amorphous InGaZnO4 of low density (4.75 g/cm³), O atom (bonded to 2 In and 1 Ga; 2.90 Å from the defect) at an O vacancy holding one H (charge -1; as H on metal; the missing O was bonded to 2 In and 1 Ga; nearest metals Ga at 1.8 Å, In at 2.2 Å, Zn at 2.7 Å, Ga at 3.0 Å and In at 3.2 Å) by r²SCAN (remark: such values missed their lab check; a learned potential made the glass; it may ionize in a larger cell; metals trap two of the electrons, and in HSE06 such forms are almost never as stable as charge +1; the sign means little, as η is near 1) -> quadrupole coupling C_Q of ¹⁷O 4.64 MHz, field-gradient asymmetry η 0.90